{"compound": "Sr3SnSe4", "space_group": "Pm-3m", "method": "HSE", "computed electronic band gap [eV]": 0.94}